DFT results

With rev-vdW-DF2, we obtain for CHCHCHCHC adsorbed on the Si-terminated C54 TiSi₂(111) surface (remark: the surface itself rearranges) a nearest-neighbour C_ads–Si_surf distance of 1.83 Å, a nearest-neighbour C_ads–Ti_surf distance of 2.33 Å, a longest intra-adsorbate C-C bond length of 1.42 Å and a r_max(C–H), adsorbate-internal bonds of 1.10 Å.
With rev-vdW-DF2, we obtain for CH₃CCHCCH/NiSi(111) with mixed Ni/Si termination a nearest-neighbour C_ads–Si_surf distance of 1.87 Å, a nearest-neighbour C_ads–Ni_surf distance of 2.09 Å and a longest intra-adsorbate C-C bond length of 1.50 Å.
With rev-vdW-DF2, we obtain for CHCHCHC adsorbed on Si-terminated tetragonal WSi2(112) a nearest-neighbour C_ads–Si_surf distance of 1.87 Å, a nearest-neighbour C_ads–W_surf distance of 2.29 Å, a longest intra-adsorbate C-C bond length of 1.49 Å and a r_max(C–H), adsorbate-internal bonds of 1.10 Å.
With rev-vdW-DF2, we obtain for acac adsorbed on Co/Si-terminated CoSi2(110) (acac: acetylacetonate) a nearest-neighbour C_ads–Si_surf distance of 1.94 Å, a nearest-neighbour O_ads–Si_surf distance of 1.70 Å, a nearest-neighbour C_ads–Co_surf distance of 2.23 Å, a longest intra-adsorbate C-C bond length of 1.52 Å and a r_max(C–O), adsorbate-internal bonds of 1.43 Å.
With rev-vdW-DF2, we obtain for HCHO* on the Si-terminated hexagonal MoSi₂(101̄1) surface a nearest-neighbour C_ads–Si_surf distance of 1.96 Å, a nearest-neighbour O_ads–Si_surf distance of 1.66 Å, a d(C–H) in the adsorbate of 1.10 Å and a d(C–O) in the adsorbate of 1.44 Å.
With rev-vdW-DF2, we obtain for CH₃C(C)NCCH/CoSi(100) with mixed Co/Si termination a nearest-neighbour C_ads–Si_surf distance of 1.81 Å, a nearest-neighbour C_ads–Co_surf distance of 1.83 Å, a longest intra-adsorbate C-C bond length of 1.50 Å and a r_max(C–N), adsorbate-internal bonds of 1.31 Å.
With rev-vdW-DF2, we obtain for cyclo[C(CHCH)CCCHCH] adsorbed on Si-terminated NiSi2(111) a nearest-neighbour C_ads–Si_surf distance of 1.86 Å, a nearest-neighbour C_ads–Ni_surf distance of 2.12 Å and a longest intra-adsorbate C-C bond length of 1.50 Å.
Calculations on adsorbed SiI₂CH₂CHCH₂ on the Si-terminated (011) facet of PtSi (axes chosen so that b < a < c) with rev-vdW-DF2 yield a nearest-neighbour C_ads–Si_surf distance of 1.95 Å, a nearest-neighbour Si_ads–Pt_surf distance of 2.37 Å, a nearest-neighbour I_ads–Si_surf distance of 2.70 Å, a longest intra-adsorbate C-C bond length of 1.57 Å, a d(C–Si) in the adsorbate of 1.92 Å and a r_max(Si–I), adsorbate-internal bonds of 2.68 Å.